First-principles data

## MgZn4O5 in P21
r2SCAN+rVV10 results
total magnetic moment per atom: 0.00 μ_B/atom

## orthorhombic scandium tungstate
r2SCAN results
formation energy: -2.79 eV per atom
experiment: formation enthalpy -4657 kJ/mol

## Ni4GaSi7 in P-43m
LDA results
cell volume per atom: 12.8 Å³/atom

## AgCd2AlS4 in I-42m
r2SCAN results
elastic shear modulus: 19 GPa
E: 52 GPa

## AgGaSi3H2Br3 in C2/m, carriers: holes
HSE06 results
minimum effective mass of holes over all directions at the HSE06 level: 0.36 mₑ
assured hole DOS mass mdh calculated with the HSE06 hybrid functional: 1.22 mₑ
hole Fermi surface complexity factor (HSE06): 3.1
assured Nv*K* for holes (HSE06): 3.1
minimum same-k energy spacing between the topmost valence band and the next near the valence band maximum in HSE06: 0.04 eV

## NaLaCo2O5 in P21/m
r2SCAN results
cell volume per atom: 11.2 Å³/atom

## Cs2Au in P42/mnm
r2SCAN results
elastic shear modulus: 2 GPa
E: 6 GPa

## Li3SiS in R-3m, neutral sulfur monovacancy, sulfur chemical potential at its upper limit
r2SCAN results
formation energy: 5.11 eV

## LuGaZrSn4O13 in C2/m
HSE06 results
calculated band gap Eg: 3.52 eV

## Cu2SiS3 in C2
r2SCAN results
mass density: 4.00 g/cm3
E_compound − E_competing phases: 37 meV/atom
atomisation energy per atom: 4.06 eV per atom
experiment: Cu2SiS3 (wurtzite, P63mc): density 3.81 g/cm³ (high-temperature modification)

## Li2ScO2F in P-3m1
HSE06 results
calculated smallest valence-to-conduction band separation at the same k-point: 6.69 eV

## ZrPd6Sn in Fm-3m, (331) surface
r2SCAN results
surface formation energy: 1.71 J/m²

## Ag20Bi3RuF32 in I-4
HSEsol results
cell volume per atom: 13.6 Å³/atom

## ordered Hf0.5Ti0.5S3 in Pm
r2SCAN+rVV10 results
total magnetic moment per atom: 0.00 μ_B/atom

## BiFeO4 in P2/c, start: HSE06
spin-polarised G₀W₀@HSE06 results
energy of the lowest unoccupied d state relative to the CBM (G0W0 on HSE06): 1.98 eV

## NaInTe2 in I-42d
HSE06+D3 results
calculated smallest valence-to-conduction band separation at the same k-point: 2.17 eV
mass density: 4.69 g/cm3

## Bi2Mg14Th2O21 in C2/m
r2SCAN+U results
incompressibility: 122 GPa

## SrMgSiO4 in Pnma
HSE06 results
calculated smallest valence-to-conduction band separation at the same k-point: 6.19 eV

## Hf3O in Cmmm, (110) surface
r2SCAN results
surface formation energy: 2.12 J/m²

## Cu2TiO3 in C2/m
r2SCAN results
cell volume per atom: 11.5 Å³/atom

## Sc2Tc3Ga in P63/mmc
PBEsol results
cell volume per atom: 16.4 Å³/atom

## ZnInAl4As5Te in Pmn21
r2SCAN results
cell volume per atom: 24.6 Å³/atom

## Hf(BH4)2F2 in Fmm2
r2SCAN+rVV10 results
calculated band gap Eg: 5.53 eV

## ZnBe2O3 in Cmc21
r2SCAN results
total magnetic moment per atom: 0.00 μ_B/atom

## Sc6Ni12IrPt3Si7 in R3m
r2SCAN results
total magnetic moment per atom: 0.00 μ_B/atom

## (100)-oriented A15 Mo3Sn surface
PBEsol results
vacuum work function: 4.33 eV

## HfV9O25 in P-1
r2SCAN+U results
elastic shear modulus: 35 GPa
E: 79 GPa

## Ag3AsSe4 in Pmn21
r2SCAN results
total magnetic moment per atom: 0.00 μ_B/atom

## BaIrAl2 in Cmcm
r2SCAN results
cell volume per atom: 24.0 Å³/atom

## (13-1)-oriented Nb6O surface in C2/m
PBEsol results
vacuum work function: 4.49 eV

## N-Nb2O5 in C2/m
HSE06 results
formation energy: -2.75 eV per atom
experiment: Nb2O5 (phase not stated): formation enthalpy -1905.8 kJ/mol

## Ba5Ru2O9I2 in P63/mmc
r2SCAN+rVV10 results
formation energy: -2.32 eV per atom